Relaxed structures from a DFT study of Rh at the Σ5 (210)[001] symmetric tilt grain boundary in bcc Mo

They can include metastable forms and reference structures, such as a clean host or a free molecule. Learned potentials proposed many of the starting structures, and made any amorphous part.

A periodic cell (145 Mo and 1 Rh atoms), relaxed in r2SCAN with the first 21 atoms held:
146
Lattice="12.6031 0 0 0 7.0453 0 0 0 26.1918" pbc="T T T"
Mo 9.452 1.679 0
Mo 4.401 1.765 0.131
Mo 6.965 1.769 0.29
Mo 2.405 4.184 1.033
Mo 5.536 4.225 1.046
Mo 8.645 4.182 1.039
Mo 11.814 4.15 1.012
Mo 0.781 6.439 1.406
Mo 10.29 6.401 1.434
Mo 7.126 6.347 1.508
Mo 3.927 6.376 1.476
Mo 11.779 6.347 24.684
Mo 2.375 6.376 24.716
Mo 5.52 6.439 24.786
Mo 8.614 6.401 24.758
Mo 0.765 4.225 25.146
Mo 3.897 4.184 25.158
Mo 7.091 4.15 25.18
Mo 10.26 4.182 25.152
Mo 11.94 1.769 25.902
Mo 1.901 1.765 26.061
Mo 11.821 1.417 2.281
Mo 2.429 1.405 2.369
Mo 5.531 1.384 2.484
Mo 8.662 1.39 2.452
Mo 0.812 3.519 3.03
Mo 10.242 3.519 3.043
Mo 3.975 3.531 3.073
Mo 7.095 3.523 3.091
Mo 8.684 5.647 3.724
Mo 2.378 5.659 3.703
Mo 5.529 5.652 3.742
Mo 11.836 5.657 3.665
Mo 0.8 0.684 4.409
Mo 10.267 0.68 4.427
Mo 3.947 0.689 4.452
Mo 7.104 0.687 4.467
Mo 2.374 2.822 5.143
Mo 11.83 2.823 5.126
Mo 5.525 2.831 5.196
Mo 8.681 2.82 5.171
Mo 0.801 4.92 5.819
Mo 10.256 4.92 5.827
Mo 3.95 4.932 5.853
Mo 7.102 4.933 5.864
Mo 2.382 7.036 6.534
Mo 11.831 7.027 6.521
Mo 5.523 7.035 6.587
Mo 8.672 7.033 6.552
Mo 0.795 2.087 7.245
Mo 3.945 2.099 7.275
Mo 7.099 2.099 7.283
Mo 10.257 2.085 7.255
Mo 2.372 4.2 7.936
Mo 11.828 4.192 7.935
Mo 5.526 4.207 7.992
Mo 8.68 4.199 7.95
Mo 0.827 6.343 8.618
Mo 10.219 6.343 8.627
Mo 3.951 6.34 8.685
Mo 7.095 6.341 8.693
Mo 11.824 1.309 9.408
Mo 2.378 1.355 9.381
Mo 5.521 1.359 9.434
Mo 8.665 1.355 9.39
Mo 0.784 3.449 10.011
Mo 10.257 3.45 10.018
Mo 3.929 3.514 10.051
Mo 7.11 3.516 10.058
Rh 11.825 5.604 10.552
Mo 2.285 5.631 10.664
Mo 8.764 5.631 10.678
Mo 5.522 5.614 10.834
Mo 3.966 0.627 11.659
Mo 7.073 0.623 11.667
Mo 0.822 0.708 11.729
Mo 10.225 0.7 11.735
Mo 2.329 2.87 12.043
Mo 8.703 2.86 12.048
Mo 11.82 2.867 12.043
Mo 5.515 2.894 12.075
Mo 0.527 5.336 12.881
Mo 10.532 5.32 12.905
Mo 2.99 5.35 13.145
Mo 8.066 5.33 13.159
Mo 5.524 5.278 13.395
Mo 3.955 2.86 14.128
Mo 7.064 2.85 14.132
Mo 10.204 2.94 14.113
Mo 0.81 2.955 14.105
Mo 2.311 0.682 14.511
Mo 8.697 0.68 14.523
Mo 11.809 0.651 14.484
Mo 5.503 0.71 14.605
Mo 0.814 5.662 15.41
Mo 10.187 5.66 15.425
Mo 3.943 5.675 15.558
Mo 7.068 5.674 15.563
Mo 2.376 3.536 16.141
Mo 11.803 3.55 16.122
Mo 5.504 3.533 16.181
Mo 8.628 3.531 16.151
Mo 0.773 1.409 16.757
Mo 3.926 1.409 16.819
Mo 7.077 1.406 16.827
Mo 10.226 1.405 16.77
Mo 2.344 6.374 17.519
Mo 8.658 6.37 17.531
Mo 11.802 6.377 17.496
Mo 5.503 6.364 17.56
Mo 0.776 4.236 18.212
Mo 10.225 4.234 18.221
Mo 3.929 4.231 18.273
Mo 7.078 4.227 18.285
Mo 2.348 2.126 18.919
Mo 8.65 2.123 18.931
Mo 11.798 2.129 18.901
Mo 5.501 2.119 18.955
Mo 0.77 0.018 19.604
Mo 10.223 0.016 19.616
Mo 3.924 0.016 19.66
Mo 7.078 0.015 19.677
Mo 2.348 4.956 20.345
Mo 11.8 4.956 20.324
Mo 5.502 4.947 20.378
Mo 8.652 4.95 20.359
Mo 0.769 2.847 20.994
Mo 10.221 2.846 21.012
Mo 3.921 2.844 21.054
Mo 7.073 2.842 21.078
Mo 2.352 0.706 21.744
Mo 11.797 0.707 21.721
Mo 5.5 0.703 21.786
Mo 8.64 0.703 21.763
Mo 0.772 5.664 22.447
Mo 3.924 5.671 22.495
Mo 7.072 5.677 22.527
Mo 10.222 5.666 22.464
Mo 2.328 3.542 23.121
Mo 8.664 3.537 23.142
Mo 11.812 3.536 23.098
Mo 5.492 3.533 23.161
Mo 0.766 1.392 23.708
Mo 10.24 1.402 23.737
Mo 3.871 1.412 23.821
Mo 7.083 1.427 23.915

A periodic cell (145 Mo and 1 Rh atoms), relaxed in r2SCAN with the first 21 atoms held:
146
Lattice="12.6031 0 0 0 7.0453 0 0 0 26.1918" pbc="T T T"
Mo 9.452 1.679 0
Mo 4.401 1.765 0.131
Mo 6.965 1.769 0.29
Mo 2.405 4.184 1.033
Mo 5.536 4.225 1.046
Mo 8.645 4.182 1.039
Mo 11.814 4.15 1.012
Mo 0.781 6.439 1.406
Mo 10.29 6.401 1.434
Mo 7.126 6.347 1.508
Mo 3.927 6.376 1.476
Mo 11.779 6.347 24.684
Mo 2.375 6.376 24.716
Mo 5.52 6.439 24.786
Mo 8.614 6.401 24.758
Mo 0.765 4.225 25.146
Mo 3.897 4.184 25.158
Mo 7.091 4.15 25.18
Mo 10.26 4.182 25.152
Mo 11.94 1.769 25.902
Mo 1.901 1.765 26.061
Mo 11.82 1.42 2.278
Mo 2.429 1.408 2.369
Mo 5.533 1.389 2.486
Mo 8.663 1.395 2.455
Mo 0.813 3.526 3.03
Mo 10.242 3.528 3.045
Mo 3.977 3.536 3.07
Mo 7.096 3.531 3.094
Mo 2.381 5.664 3.699
Mo 5.533 5.657 3.745
Mo 8.684 5.655 3.728
Mo 11.836 5.667 3.666
Mo 0.801 0.693 4.405
Mo 10.266 0.693 4.429
Mo 3.95 0.698 4.451
Mo 7.107 0.697 4.468
Mo 2.377 2.833 5.136
Mo 11.83 2.831 5.113
Mo 5.531 2.837 5.198
Mo 8.679 2.833 5.178
Mo 0.803 4.936 5.816
Mo 3.954 4.942 5.846
Mo 10.257 4.935 5.828
Mo 7.107 4.948 5.869
Mo 2.378 0.002 6.535
Mo 11.829 0.002 6.514
Mo 5.53 0.004 6.589
Mo 8.684 0.002 6.574
Mo 0.8 2.104 7.229
Mo 3.948 2.112 7.266
Mo 7.103 2.116 7.284
Mo 10.257 2.107 7.252
Mo 2.377 4.212 7.924
Mo 11.83 4.211 7.907
Mo 5.527 4.212 7.976
Mo 8.684 4.209 7.96
Mo 0.8 6.351 8.633
Mo 3.961 6.356 8.673
Mo 7.103 6.365 8.699
Mo 10.249 6.354 8.658
Mo 2.382 1.387 9.381
Mo 8.666 1.381 9.442
Mo 11.823 1.387 9.369
Mo 5.537 1.38 9.459
Mo 0.792 3.514 10.007
Mo 3.93 3.518 10.047
Mo 10.271 3.513 10.032
Mo 7.104 3.539 10.057
Mo 2.365 5.655 10.638
Mo 11.83 5.661 10.627
Mo 8.726 5.637 10.714
Mo 5.501 5.626 10.758
Mo 0.808 0.697 11.588
Mo 10.14 0.664 11.643
Mo 4.066 0.651 11.66
Mo 11.83 2.832 12.047
Rh 7.084 0.537 12.062
Mo 2.353 2.852 12.051
Mo 5.503 2.932 12.069
Mo 8.693 2.911 12.059
Mo 0.735 5.26 12.8
Mo 10.791 5.306 13.001
Mo 3.242 5.351 13.059
Mo 5.731 5.295 13.341
Mo 8.3 5.292 13.261
Mo 7.08 2.831 14.129
Mo 0.789 2.881 14.102
Mo 3.976 2.862 14.121
Mo 10.194 2.856 14.121
Mo 2.325 0.632 14.53
Mo 11.831 0.615 14.515
Mo 5.493 0.681 14.585
Mo 8.67 0.667 14.573
Mo 0.783 5.621 15.359
Mo 3.959 5.647 15.525
Mo 10.186 5.639 15.487
Mo 7.08 5.654 15.578
Mo 2.366 3.518 16.128
Mo 11.793 3.516 16.12
Mo 5.517 3.51 16.172
Mo 8.633 3.507 16.162
Mo 0.773 1.374 16.752
Mo 3.919 1.389 16.817
Mo 7.075 1.391 16.835
Mo 10.233 1.384 16.802
Mo 8.656 6.348 17.549
Mo 2.345 6.352 17.512
Mo 11.807 6.35 17.5
Mo 5.498 6.348 17.558
Mo 0.777 4.212 18.2
Mo 10.229 4.213 18.237
Mo 3.926 4.214 18.259
Mo 7.076 4.206 18.292
Mo 2.35 2.112 18.914
Mo 8.65 2.103 18.943
Mo 11.8 2.109 18.906
Mo 5.497 2.103 18.952
Mo 0.776 -0.001 19.601
Mo 10.225 7.044 19.632
Mo 3.923 0.001 19.653
Mo 7.073 7.043 19.681
Mo 2.35 4.942 20.341
Mo 11.802 4.941 20.327
Mo 5.5 4.933 20.377
Mo 8.651 4.934 20.366
Mo 0.772 2.835 20.993
Mo 3.921 2.832 21.049
Mo 10.223 2.832 21.02
Mo 7.07 2.829 21.081
Mo 2.352 0.697 21.74
Mo 11.8 0.695 21.723
Mo 5.498 0.692 21.786
Mo 8.639 0.69 21.768
Mo 0.774 5.656 22.446
Mo 3.923 5.663 22.491
Mo 7.071 5.667 22.529
Mo 10.223 5.656 22.468
Mo 2.328 3.536 23.12
Mo 8.665 3.527 23.148
Mo 11.814 3.528 23.1
Mo 5.49 3.525 23.162
Mo 0.768 1.387 23.709
Mo 10.242 1.395 23.739
Mo 3.871 1.408 23.82
Mo 7.081 1.421 23.917

A periodic cell (145 Mo and 1 Rh atoms), relaxed in r2SCAN with the first 21 atoms held:
146
Lattice="12.6031 0 0 0 7.0453 0 0 0 26.1918" pbc="T T T"
Mo 9.452 1.679 0
Mo 4.401 1.765 0.131
Mo 6.965 1.769 0.29
Mo 2.405 4.184 1.033
Mo 5.536 4.225 1.046
Mo 8.645 4.182 1.039
Mo 11.814 4.15 1.012
Mo 0.781 6.439 1.406
Mo 10.29 6.401 1.434
Mo 7.126 6.347 1.508
Mo 3.927 6.376 1.476
Mo 11.779 6.347 24.684
Mo 2.375 6.376 24.716
Mo 5.52 6.439 24.786
Mo 8.614 6.401 24.758
Mo 0.765 4.225 25.146
Mo 3.897 4.184 25.158
Mo 7.091 4.15 25.18
Mo 10.26 4.182 25.152
Mo 11.94 1.769 25.902
Mo 1.901 1.765 26.061
Mo 11.82 1.421 2.277
Mo 2.431 1.409 2.371
Mo 5.534 1.389 2.487
Mo 8.663 1.394 2.453
Mo 0.815 3.528 3.03
Mo 10.243 3.527 3.043
Mo 3.978 3.536 3.074
Mo 7.096 3.529 3.092
Mo 2.384 5.666 3.702
Mo 5.534 5.657 3.747
Mo 8.685 5.656 3.728
Mo 11.839 5.668 3.663
Mo 0.806 0.696 4.405
Mo 10.269 0.691 4.424
Mo 3.952 0.697 4.452
Mo 7.107 0.696 4.47
Mo 2.382 2.834 5.14
Mo 11.834 2.834 5.112
Mo 5.531 2.839 5.203
Mo 8.682 2.832 5.173
Mo 0.807 4.939 5.815
Mo 10.258 4.937 5.823
Mo 3.957 4.945 5.856
Mo 7.106 4.943 5.869
Mo 2.383 0.005 6.542
Mo 11.833 0.003 6.51
Mo 5.53 0.001 6.594
Mo 8.683 0 6.566
Mo 0.805 2.107 7.235
Mo 10.256 2.107 7.248
Mo 3.954 2.107 7.277
Mo 7.104 2.108 7.288
Mo 2.382 4.216 7.928
Mo 11.837 4.215 7.901
Mo 5.532 4.214 7.995
Mo 8.683 4.213 7.957
Mo 0.81 6.356 8.635
Mo 10.248 6.353 8.643
Mo 3.955 6.351 8.705
Mo 7.098 6.352 8.706
Mo 2.382 1.398 9.392
Mo 5.531 1.369 9.446
Mo 8.678 1.385 9.402
Mo 11.831 1.398 9.352
Mo 0.798 3.53 10.006
Mo 10.273 3.517 10.022
Mo 3.944 3.513 10.056
Mo 7.114 3.516 10.069
Mo 11.825 5.668 10.615
Mo 8.726 5.644 10.718
Mo 2.357 5.658 10.655
Mo 5.53 5.62 10.854
Mo 0.789 0.728 11.572
Mo 10.209 0.683 11.619
Mo 7.063 0.62 11.705
Mo 3.948 0.655 11.714
Mo 11.828 2.838 12.043
Mo 2.365 2.885 12.061
Mo 5.522 2.869 12.083
Mo 8.709 2.878 12.066
Mo 0.634 5.261 12.765
Mo 10.686 5.296 12.962
Rh 3.113 5.432 13.118
Mo 8.16 5.316 13.208
Mo 5.611 5.267 13.422
Mo 7.072 2.848 14.148
Mo 0.783 2.863 14.11
Mo 3.933 2.884 14.129
Mo 10.195 2.878 14.128
Mo 11.837 0.612 14.482
Mo 2.353 0.672 14.495
Mo 5.524 0.733 14.62
Mo 8.697 0.683 14.569
Mo 0.788 5.624 15.341
Mo 10.174 5.644 15.46
Mo 3.949 5.668 15.546
Mo 7.074 5.669 15.57
Mo 2.356 3.518 16.137
Mo 11.79 3.52 16.12
Mo 5.496 3.534 16.187
Mo 8.627 3.521 16.166
Mo 0.767 1.372 16.748
Mo 3.917 1.404 16.804
Mo 7.073 1.401 16.838
Mo 10.225 1.386 16.789
Mo 2.345 6.354 17.491
Mo 8.658 6.357 17.544
Mo 11.806 6.354 17.483
Mo 5.494 6.36 17.56
Mo 0.772 4.217 18.199
Mo 10.225 4.217 18.23
Mo 3.921 4.22 18.267
Mo 7.071 4.217 18.288
Mo 2.344 2.11 18.915
Mo 8.647 2.111 18.943
Mo 11.796 2.111 18.903
Mo 5.495 2.11 18.957
Mo 0.771 0.002 19.599
Mo 10.221 0.003 19.624
Mo 3.919 0.008 19.653
Mo 7.072 0.005 19.681
Mo 2.346 4.947 20.338
Mo 11.799 4.945 20.321
Mo 5.498 4.941 20.377
Mo 8.649 4.941 20.366
Mo 0.768 2.838 20.99
Mo 10.22 2.836 21.018
Mo 3.917 2.836 21.051
Mo 7.068 2.836 21.081
Mo 2.349 0.698 21.741
Mo 11.797 0.697 21.721
Mo 5.496 0.697 21.786
Mo 8.636 0.695 21.767
Mo 0.77 5.657 22.445
Mo 3.92 5.665 22.49
Mo 7.069 5.671 22.529
Mo 10.221 5.659 22.465
Mo 2.326 3.537 23.119
Mo 8.664 3.529 23.147
Mo 11.812 3.53 23.098
Mo 5.489 3.529 23.162
Mo 0.766 1.388 23.706
Mo 10.241 1.397 23.738
Mo 3.869 1.409 23.82
Mo 7.08 1.423 23.916

A slab (145 Mo and 1 Rh atoms), relaxed in r2SCAN with the first 21 atoms held:
146
Lattice="12.6031 0 0 0 7.0453 0 0 0 38.36" pbc="T T F"
Mo 2.376 6.385 17.696
Mo 5.518 6.445 17.735
Mo 8.611 6.407 17.716
Mo 11.773 6.369 17.674
Mo 0.765 4.234 18.107
Mo 3.894 4.19 18.112
Mo 7.087 4.167 18.13
Mo 10.257 4.192 18.113
Mo 11.947 1.785 18.876
Mo 1.913 1.766 19.008
Mo 9.458 1.677 19.153
Mo 4.397 1.759 19.28
Mo 6.964 1.787 19.431
Mo 2.398 4.194 20.187
Mo 5.528 4.236 20.19
Mo 8.638 4.195 20.188
Mo 11.805 4.174 20.171
Mo 0.776 6.447 20.563
Mo 3.915 6.391 20.597
Mo 7.118 6.372 20.633
Mo 10.282 6.41 20.575
Mo 8.634 4.853 6.518
Mo 7.101 2.844 7.118
Mo 10.176 2.849 7.115
Mo 0.749 2.717 7.158
Mo 3.939 2.715 7.165
Mo 2.343 0.805 7.707
Mo 5.485 0.765 7.742
Mo 8.643 0.833 7.698
Mo 11.801 0.767 7.725
Mo 7.088 5.633 8.333
Mo 10.192 5.64 8.326
Mo 0.747 5.74 8.409
Mo 3.938 5.735 8.418
Mo 2.343 3.549 9.034
Mo 11.801 3.563 9.047
Mo 8.641 3.535 9.124
Mo 5.485 3.56 9.063
Mo 0.775 1.424 9.799
Mo 3.912 1.421 9.812
Mo 7.055 1.411 9.792
Mo 10.227 1.414 9.779
Mo 2.344 6.351 10.447
Mo 5.483 6.35 10.493
Mo 8.64 6.352 10.465
Mo 11.803 6.353 10.473
Mo 0.772 4.239 11.174
Mo 3.915 4.238 11.192
Mo 7.059 4.245 11.208
Mo 10.223 4.249 11.189
Mo 2.346 2.128 11.898
Mo 5.495 2.136 11.907
Mo 8.639 2.125 11.913
Mo 11.79 2.136 11.889
Mo 0.768 0.016 12.583
Mo 3.926 0.016 12.604
Mo 7.064 0.022 12.627
Mo 10.211 0.021 12.597
Mo 2.346 4.969 13.298
Mo 5.495 4.957 13.328
Mo 8.638 4.963 13.31
Mo 11.792 4.965 13.299
Mo 0.766 2.858 13.964
Mo 3.921 2.853 14.002
Mo 7.067 2.854 14.026
Mo 10.215 2.857 13.983
Mo 2.35 0.715 14.718
Mo 5.497 0.714 14.735
Mo 8.632 0.709 14.724
Mo 11.792 0.714 14.694
Mo 0.769 5.675 15.416
Mo 3.923 5.682 15.441
Mo 10.214 5.677 15.433
Mo 7.066 5.688 15.474
Mo 5.486 3.546 16.111
Mo 11.808 3.55 16.068
Mo 2.325 3.557 16.082
Mo 8.658 3.55 16.095
Mo 0.763 1.406 16.67
Mo 10.238 1.413 16.703
Mo 3.874 1.421 16.771
Mo 7.082 1.435 16.866
Mo 11.808 1.433 21.445
Mo 2.417 1.421 21.525
Mo 5.528 1.408 21.633
Mo 8.655 1.413 21.606
Mo 0.803 3.541 22.18
Mo 7.088 3.549 22.225
Mo 10.234 3.548 22.192
Mo 3.967 3.553 22.209
Mo 11.828 5.685 22.837
Mo 2.368 5.681 22.861
Mo 5.522 5.676 22.89
Mo 8.679 5.677 22.879
Mo 0.795 0.709 23.56
Mo 3.939 0.711 23.582
Mo 7.102 0.714 23.604
Mo 10.262 0.708 23.568
Mo 2.371 2.855 24.298
Mo 5.523 2.862 24.341
Mo 8.679 2.858 24.326
Mo 11.827 2.853 24.281
Mo 0.795 4.948 24.963
Mo 3.942 4.959 24.984
Mo 7.101 4.959 24.995
Mo 10.257 4.954 24.973
Mo 2.366 0.029 25.697
Mo 5.521 0.028 25.723
Mo 8.682 0.027 25.716
Mo 11.828 0.029 25.683
Mo 0.796 2.127 26.387
Mo 3.942 2.125 26.399
Mo 7.101 2.135 26.42
Mo 10.256 2.125 26.392
Mo 2.37 4.254 27.103
Mo 5.528 4.259 27.128
Mo 8.673 4.258 27.121
Mo 11.826 4.252 27.096
Mo 0.796 6.34 27.791
Mo 3.937 6.349 27.809
Mo 10.261 6.348 27.802
Mo 7.1 6.351 27.82
Mo 2.37 1.413 28.538
Mo 5.532 1.427 28.544
Mo 8.669 1.426 28.539
Mo 11.827 1.412 28.533
Mo 0.798 3.531 29.193
Mo 3.949 3.524 29.196
Mo 7.099 3.544 29.244
Mo 10.249 3.523 29.191
Mo 5.483 5.724 29.943
Mo 8.716 5.723 29.939
Mo 2.374 5.657 29.985
Mo 11.824 5.655 29.981
Mo 7.1 0.711 30.625
Mo 0.797 0.773 30.578
Mo 3.935 0.761 30.608
Mo 10.262 0.761 30.603
Mo 5.478 2.833 31.22
Mo 8.721 2.832 31.218
Mo 2.37 2.896 31.28
Mo 11.827 2.893 31.278
Mo 4.002 4.845 31.83
Mo 10.197 4.845 31.826
Rh 7.101 4.859 31.783
Mo 0.795 4.809 31.853

A slab (145 Mo and 1 Rh atoms), relaxed in r2SCAN with the first 21 atoms held:
146
Lattice="12.6031 0 0 0 7.0453 0 0 0 38.36" pbc="T T F"
Mo 2.376 6.385 17.696
Mo 5.518 6.445 17.735
Mo 8.611 6.407 17.716
Mo 11.773 6.369 17.674
Mo 0.765 4.234 18.107
Mo 3.894 4.19 18.112
Mo 7.087 4.167 18.13
Mo 10.257 4.192 18.113
Mo 11.947 1.785 18.876
Mo 1.913 1.766 19.008
Mo 9.458 1.677 19.153
Mo 4.397 1.759 19.28
Mo 6.964 1.787 19.431
Mo 2.398 4.194 20.187
Mo 5.528 4.236 20.19
Mo 8.638 4.195 20.188
Mo 11.805 4.174 20.171
Mo 0.776 6.447 20.563
Mo 3.915 6.391 20.597
Mo 7.118 6.372 20.633
Mo 10.282 6.41 20.575
Mo 8.688 4.803 6.474
Mo 5.521 4.863 6.496
Rh 11.764 4.871 6.598
Mo 7.089 2.876 7.043
Mo 0.753 2.782 7.127
Mo 10.146 2.807 7.074
Mo 3.977 2.872 7.118
Mo 2.361 0.748 7.717
Mo 5.487 0.794 7.714
Mo 8.627 0.758 7.717
Mo 11.82 0.762 7.656
Mo 7.059 5.64 8.322
Mo 0.842 5.748 8.345
Mo 3.925 5.68 8.341
Mo 10.155 5.705 8.359
Mo 2.341 3.561 9.046
Mo 5.493 3.525 9.117
Mo 8.644 3.525 9.121
Mo 11.794 3.534 9.06
Mo 0.771 1.429 9.768
Mo 3.908 1.418 9.781
Mo 7.061 1.405 9.786
Mo 10.233 1.42 9.766
Mo 11.809 6.356 10.445
Mo 2.349 6.35 10.476
Mo 5.485 6.347 10.496
Mo 8.638 6.349 10.522
Mo 0.767 4.252 11.158
Mo 3.912 4.253 11.191
Mo 7.067 4.251 11.217
Mo 10.226 4.256 11.184
Mo 2.346 2.133 11.889
Mo 5.497 2.124 11.921
Mo 8.639 2.131 11.914
Mo 11.793 2.13 11.88
Mo 0.768 0.022 12.57
Mo 3.922 0.024 12.602
Mo 7.066 0.028 12.629
Mo 10.209 0.026 12.589
Mo 2.346 4.963 13.313
Mo 5.496 4.954 13.331
Mo 8.638 4.95 13.333
Mo 11.793 4.964 13.292
Mo 0.767 2.861 13.954
Mo 3.919 2.856 13.997
Mo 7.068 2.851 14.026
Mo 10.215 2.857 13.979
Mo 2.35 0.714 14.712
Mo 5.497 0.71 14.742
Mo 8.634 0.707 14.727
Mo 11.793 0.713 14.697
Mo 0.768 5.676 15.408
Mo 3.922 5.681 15.439
Mo 10.216 5.676 15.424
Mo 7.067 5.684 15.469
Mo 5.485 3.544 16.114
Mo 8.66 3.544 16.108
Mo 2.323 3.552 16.088
Mo 11.809 3.551 16.071
Mo 0.764 1.407 16.665
Mo 10.241 1.411 16.699
Mo 3.874 1.421 16.769
Mo 7.082 1.433 16.862
Mo 11.808 1.438 21.444
Mo 2.418 1.426 21.524
Mo 5.529 1.411 21.631
Mo 8.657 1.417 21.604
Mo 0.803 3.546 22.18
Mo 3.966 3.562 22.217
Mo 7.088 3.55 22.227
Mo 10.235 3.558 22.202
Mo 11.829 5.69 22.836
Mo 2.369 5.686 22.86
Mo 5.522 5.679 22.886
Mo 8.679 5.681 22.875
Mo 0.795 0.717 23.565
Mo 3.94 0.714 23.58
Mo 7.102 0.717 23.61
Mo 10.263 0.712 23.567
Mo 2.37 2.859 24.298
Mo 5.525 2.865 24.338
Mo 8.678 2.862 24.324
Mo 11.829 2.858 24.28
Mo 0.795 4.955 24.959
Mo 3.944 4.973 25.004
Mo 7.102 4.962 24.991
Mo 10.256 4.969 24.993
Mo 2.364 0.029 25.695
Mo 5.524 0.029 25.719
Mo 8.68 0.027 25.711
Mo 11.833 0.028 25.681
Mo 0.797 2.143 26.396
Mo 3.944 2.121 26.395
Mo 7.102 2.143 26.416
Mo 10.255 2.12 26.389
Mo 2.368 4.255 27.103
Mo 5.527 4.258 27.121
Mo 8.676 4.257 27.115
Mo 11.83 4.254 27.096
Mo 0.797 6.353 27.779
Mo 7.101 6.355 27.802
Mo 10.253 6.359 27.849
Mo 3.947 6.36 27.856
Mo 2.365 1.42 28.521
Mo 5.532 1.423 28.534
Mo 8.671 1.422 28.529
Mo 11.834 1.419 28.516
Mo 3.948 3.533 29.178
Mo 10.252 3.533 29.173
Mo 0.799 3.577 29.222
Mo 7.1 3.58 29.24
Mo 2.38 5.669 29.963
Mo 5.514 5.675 29.971
Mo 8.687 5.674 29.968
Mo 11.82 5.667 29.959
Mo 0.797 0.764 30.541
Mo 7.1 0.766 30.558
Mo 3.948 0.864 30.63
Mo 10.252 0.864 30.625
Mo 2.388 2.849 31.2
Mo 11.811 2.848 31.198
Mo 5.5 2.855 31.206
Mo 8.701 2.853 31.203
Mo 3.939 4.859 31.765
Mo 10.261 4.86 31.761

A slab (146 Mo and 1 Rh atoms), relaxed in r2SCAN with the first 21 atoms held:
147
Lattice="12.6031 0 0 0 7.0453 0 0 0 38.36" pbc="T T F"
Mo 2.376 6.385 17.696
Mo 5.518 6.445 17.735
Mo 8.611 6.407 17.716
Mo 11.773 6.369 17.674
Mo 0.765 4.234 18.107
Mo 3.894 4.19 18.112
Mo 7.087 4.167 18.13
Mo 10.257 4.192 18.113
Mo 11.947 1.785 18.876
Mo 1.913 1.766 19.008
Mo 9.458 1.677 19.153
Mo 4.397 1.759 19.28
Mo 6.964 1.787 19.431
Mo 2.398 4.194 20.187
Mo 5.528 4.236 20.19
Mo 8.638 4.195 20.188
Mo 11.805 4.174 20.171
Mo 0.776 6.447 20.563
Mo 3.915 6.391 20.597
Mo 7.118 6.372 20.633
Mo 10.282 6.41 20.575
Mo 5.48 4.862 6.501
Mo 8.649 4.86 6.497
Mo 0.766 2.691 7.139
Mo 3.97 2.864 7.113
Mo 7.066 2.869 7.06
Mo 10.16 2.866 7.109
Mo 2.327 0.791 7.703
Mo 5.484 0.785 7.721
Mo 8.649 0.784 7.717
Mo 11.808 0.792 7.7
Mo 7.065 5.637 8.32
Mo 3.932 5.656 8.335
Mo 10.201 5.657 8.33
Mo 0.766 5.748 8.42
Mo 2.339 3.551 9.048
Mo 11.794 3.553 9.044
Mo 5.492 3.529 9.12
Mo 8.64 3.528 9.116
Mo 0.766 1.427 9.794
Mo 3.903 1.415 9.778
Mo 7.066 1.397 9.782
Mo 10.23 1.415 9.771
Mo 2.33 6.348 10.46
Mo 5.478 6.348 10.503
Mo 8.654 6.348 10.497
Mo 11.805 6.349 10.455
Mo 0.766 4.239 11.177
Mo 3.91 4.247 11.189
Mo 7.066 4.249 11.216
Mo 10.223 4.248 11.18
Mo 2.345 2.127 11.891
Mo 5.496 2.127 11.915
Mo 8.636 2.127 11.91
Mo 11.791 2.126 11.886
Mo 0.769 0.017 12.575
Mo 3.925 0.02 12.604
Mo 7.064 0.025 12.629
Mo 10.207 0.019 12.59
Mo 2.346 4.963 13.306
Mo 5.495 4.953 13.329
Mo 8.636 4.954 13.322
Mo 11.792 4.963 13.296
Mo 7.066 2.849 14.027
Mo 0.767 2.856 13.96
Mo 3.92 2.854 13.999
Mo 10.213 2.856 13.978
Mo 2.35 0.712 14.714
Mo 5.495 0.71 14.736
Mo 8.632 0.707 14.724
Mo 11.791 0.712 14.699
Mo 0.768 5.674 15.411
Mo 3.922 5.68 15.441
Mo 10.213 5.674 15.427
Mo 7.065 5.684 15.47
Mo 5.485 3.544 16.111
Mo 8.659 3.546 16.103
Mo 11.807 3.55 16.071
Mo 2.324 3.554 16.086
Mo 0.763 1.406 16.666
Mo 10.239 1.411 16.7
Mo 3.874 1.42 16.77
Mo 7.082 1.431 16.865
Mo 11.808 1.436 21.442
Mo 2.417 1.423 21.524
Mo 5.527 1.411 21.633
Mo 8.656 1.414 21.601
Mo 0.802 3.543 22.183
Mo 7.087 3.549 22.226
Mo 3.966 3.557 22.216
Mo 10.233 3.553 22.196
Mo 11.829 5.687 22.831
Mo 2.367 5.684 22.861
Mo 5.52 5.678 22.884
Mo 8.678 5.68 22.872
Mo 0.796 0.712 23.567
Mo 3.937 0.712 23.585
Mo 7.099 0.715 23.604
Mo 10.262 0.71 23.568
Mo 2.369 2.856 24.301
Mo 5.519 2.864 24.341
Mo 8.678 2.859 24.318
Mo 11.828 2.855 24.277
Mo 0.795 4.949 24.962
Mo 3.938 4.964 24.997
Mo 7.096 4.962 24.992
Mo 10.256 4.959 24.98
Mo 2.362 0.03 25.704
Mo 5.517 0.022 25.716
Mo 8.679 0.026 25.707
Mo 11.832 0.026 25.671
Mo 0.796 2.139 26.392
Mo 3.939 2.126 26.405
Mo 7.096 2.133 26.415
Mo 10.258 2.123 26.391
Mo 8.67 4.25 27.108
Mo 2.369 4.252 27.11
Mo 5.524 4.256 27.126
Mo 11.826 4.257 27.091
Mo 7.099 6.346 27.819
Mo 0.794 6.354 27.778
Mo 3.955 6.356 27.84
Mo 10.237 6.353 27.815
Mo 5.541 1.425 28.519
Mo 8.662 1.427 28.523
Mo 11.809 1.416 28.507
Mo 2.375 1.413 28.568
Mo 0.793 3.538 29.204
Mo 3.952 3.524 29.216
Mo 10.24 3.529 29.18
Mo 7.104 3.568 29.239
Mo 2.37 5.631 29.945
Mo 8.67 5.69 29.945
Mo 5.525 5.69 29.958
Mo 11.815 5.653 29.957
Mo 0.726 0.759 30.606
Mo 7.1 0.792 30.555
Mo 10.234 0.827 30.591
Mo 4.02 0.806 30.658
Mo 5.497 2.843 31.215
Mo 8.728 2.869 31.198
Mo 2.347 2.888 31.35
Mo 11.833 2.87 31.269
Mo 3.906 4.863 31.831
Mo 10.285 4.896 31.789
Mo 0.795 4.812 31.893
Rh 2.351 7.03 32.354
